Computed values

At the the study of adsorption in HSE06+D4 (starting from r2SCAN's structures) level, the (2 1 0) facet of TiNbAs (Pnma) shows a HSE06+D4 adsorption energy of oxygen of -2.72 eV.
At the the study of adsorption in HSE06+D4 (starting from r2SCAN's structures) level, the (1 1 0) facet of CeThCN (P4/mmm) shows a HSE06+D4 adsorption energy of oxygen of -1.41 eV.
According to the study of adsorption in HSE06+D4 (starting from r2SCAN+rVV10's structures), the (011) surface of ZrAsSe (Immm) has a HSE06+D4 adsorption energy of oxygen of 0.33 eV, a HSE06+D4 adsorption energy of sulfur of -0.11 eV and a ΔE_O* − ΔE_S* at the HSE06-D4 level of 0.44 eV.
According to the study of adsorption in HSE06+D4 (starting from r2SCAN+rVV10's structures), the (1 0 0) facet of Cu2CdSnSe2S2 (C2) has a HSE06+D4 adsorption energy of oxygen of 2.53 eV, a HSE06+D4 adsorption energy of sulfur of 1.11 eV and a ΔE_O* − ΔE_S* at the HSE06-D4 level of 1.426 eV.